DFT results

Co₂PtNi₂Al₅ (space group P4mm, No. 99) | SevenNet-l3i5 (machine-learned potential) | formation energy per atom -0.72 eV per atom
InPF₆ (space group R3̄, No. 148) | RPA@r2SCAN | formation energy per atom -2.52 eV per atom
Zr2BAs (space group Cmcm) | SCAN+rVV10 (remark: doubtful: it includes the strain energy of another functional's geometry) | formation energy per atom -0.87 eV per atom
Ti₅Nb (space group Amm2, No. 38) | vdW-DF-C09 (remark: doubtful: it includes the strain energy of another functional's geometry) | formation energy per atom 0.05 eV per atom
Gd₃Pb₇ (space group Cmmm, No. 65) | MACE-MPA-0 (machine-learned potential) | formation energy per atom -0.36 eV per atom
Hf₂ZrGeO₈ (space group Cmmm, No. 65) | r²SCAN | formation energy per atom -3.29 eV per atom
scandium disilicide (ScSi₂) (space group I4₁/amd, No. 141) | PET-MAD-S 1.6 (machine-learned potential) | formation energy per atom -0.39 eV per atom
Pd₂Al (space group I4/mcm, No. 140) | mBEEF | formation energy per atom -0.81 eV per atom
CdSn₂S₃ (space group Cmcm, No. 63) | r2SCAN+rVV10 | formation energy per atom -0.56 eV per atom
Ti₅ZnGa₂ (space group I4/mmm, No. 139) | GGA-PBEsol | formation energy per atom -0.33 eV per atom
Hg₃Zn₂S₂Te₃ (space group Imm2, No. 44) | BEEF-vdW | formation energy per atom -0.24 eV per atom
Ga₈In₄AsPSb₁₀ (space group Cm, No. 8) | GGA-PBEsol | formation energy per atom -0.09 eV per atom
AgAu4Sn (space group F-43m) | LDA | formation energy per atom 0.07 eV per atom
molybdenum monophosphide (MoP) (space group P6₃/mmc, No. 194) | LDA (remark: doubtful: it includes the strain energy of another functional's geometry) | formation energy per atom -0.72 eV per atom
Ba₂IrNiCd₄ (space group Amm2, No. 38) | SevenNet-l3i5 (machine-learned potential) | formation energy per atom -0.20 eV per atom
BaMgAuSi₂ (space group I4̄m2, No. 119) | AM05 | formation energy per atom -0.50 eV per atom
Ge3Si2C (space group P3m1) | GGA-PBEsol | formation energy per atom 0.39 eV per atom
PdCu₂In₂ (space group R3̄m, No. 166) | HSE | formation energy per atom -0.27 eV per atom
Ag₁₂Sn₂BiP (space group I4/mmm, No. 139) | GGA-PBEsol | formation energy per atom 0.05 eV per atom
Au₄Si (space group P4/nmm, No. 129) | MACE-MPA-0 (machine-learned potential) | formation energy per atom 0.00 eV per atom
V2CoNiSi2 (space group P-4m2) | GGA-PBEsol | formation energy per atom -0.48 eV per atom
C₆H₆B₂F₂O₄ (space group P1̄, No. 2) | r2SCAN+D3(BJ) | formation energy per atom -0.97 eV per atom
RbMnS2 (space group I-4m2) | LDA (remark: not the ground state; doubtful) | formation energy per atom -0.80 eV per atom
NaLi₃PtO₄ (space group P1, No. 1) | GGA-PBEsol | formation energy per atom -1.29 eV per atom